| Compound | Space group | Case | Functional | Remark | Result | experiment |
|---|---|---|---|---|---|---|
| Al4AsSbBi2 | P2/m | at 2 GPa | r2SCAN | - | average DOS within approximately ±0.2 eV of the Fermi level 0.411 states/eV per atom | - |
| Ca2Na2SeTeF2 | P4mm, no. 99 | - | HISS | without LO-TO splitting | maximum zone-center phonon frequency (no LO-TO splitting) 330 1/cm | - |
| Zr2PdSb3 | P-4m2, no. 115 | - | SCAN | - | formation energy from the elements -0.67 eV/atom | - |
| Pt8Ni2ZnHg | I4/mmm, no. 139 | - | HISS | - | net spin moment 0.32 μB per atom | - |
| Ta2WGeSi5 | C2, no. 5 | - | PBEsol | - | volume per atom 14.2 Å³ per atom | - |
| 4H-ZnS | P63mc | -2.4% uniaxial strain along [11-20] | B1WC | - | calculated minimum direct band gap 3.177 eV | unstrained ZnS (4H, P63mc): band gap = 3.85 eV |
| In5NAs4 | Imm2, no. 44 | - | PBEsol | - | bulk modulus B0 63 GPa | - |
| Hf2TiN2 | R-3m, no. 166 | +1.12% shear strain between [0001] and [1-100] | r2SCAN | without LO-TO splitting | maximum zone-center phonon frequency (no LO-TO splitting) 516 1/cm | - |
| GaAl4PSb4 | R3m, no. 160 | +1% biaxial strain in the (0001) plane | HSE06 | - | calculated bandgap energy 0.75 eV | - |
| ZrTiTa10 | C2/m, no. 12 | - | SevenNet-l3i5 (machine-learned potential) | - | polycrystalline shear wave velocity 1.091 km/s; ΘD (elastic) 139.9 K | - |
| W3MoS3Se5 | P3m1 | -1% biaxial strain in the (0001) plane | r2SCAN+D3(BJ) | - | lowest ω_opt(Γ) (< 0 if imaginary) 16.92 1/cm | - |
| CeFeGe3 | I4mm, no. 107 | at 2.5 GPa | r2SCAN | without LO-TO splitting | maximum zone-center phonon frequency (no LO-TO splitting) 336 1/cm | - |
| BaSrBiVO6 | R3, no. 146 | on the lattice of BaSrBiSbO6 | r2SCAN | without LO-TO splitting | maximum zone-center phonon frequency (no LO-TO splitting) 762 1/cm | - |
| TaAs (tantalum arsenide) | I4_1md, no. 109 | +1.5% uniaxial strain along [001] | SevenNet-0+D3(BJ) (machine-learned potential) | - | E(ε) − E(0) 1.376 meV/atom; σ (uniaxial, tension positive) 1.671 GPa | - |
| V4Co4Si3Ge | P-43m | - | r2SCAN | - | VCoGe–VCoSi mixing energy (F-43m endmembers as reference) 0.651 meV/atom | - |
| MgPd2Ga | Fm-3m | - | RPA@r2SCAN | - | formation energy from the elements -0.74 eV/atom | - |
| BaSr2ZnSi2O8 | P-3m1, no. 164 | -0.75% biaxial strain in the (11-20) plane | r2SCAN | without LO-TO splitting | maximum zone-center phonon frequency (no LO-TO splitting) 1024 1/cm | - |
| LiRhF4 | Cmmm, no. 65 | +2.4% uniaxial strain along [010] | HSE06 | - | average strain perpendicular to the loading direction -0.216 % | - |
| Ba2SSe | R-3m, no. 166 | - | HSE06 | - | a-axis length 4.606 Å; cell parameter along the c axis 22.59 Å; ρ 4.630 g/cm3; ⟨dNN⟩ 3.241 Å; shortest bond length from Ba to its first coordination sphere 3.223 Å; distance from Ba to its farthest first-shell neighbor 3.294 Å | - |
| LaPdGa2Si | Imm2 | - | PBEsol | - | formation energy from the elements -0.77 eV/atom | - |
| RbK2Ag3Sb2 | R-3m | - | PET-MAD-S 1.6 (machine-learned potential) | - | G_VRH 10.15 GPa; Young's modulus (Voigt–Reuss–Hill average) 26.03 GPa; elastic modulus C11 32.09 GPa; elastic modulus C12 11.69 GPa; elastic modulus C13 13.45 GPa; elastic modulus C33 38.78 GPa | - |
| Al5P4Sb | Cm | - | r2SCAN | - | directional harmonic mean hole mass ⟨1/mh*⟩⁻¹ 0.352 m0 | - |
| V2In | I4/mmm, no. 139 | -3% biaxial strain in the (001) plane, other dimensions held | PBEsol | - | average DOS within approximately ±0.2 eV of the Fermi level 0.654 states/eV per atom; mean Fermi speed 3.686 10⁵ m/s; E(ε) − E(0) 34.62 meV/atom; mean biaxial stress (tension positive) -12.79 GPa | - |
| BeZnSeTe | P3m1, no. 156 | at 1.5 GPa | LDA | - | volume per atom 20.9 Å³ per atom | - |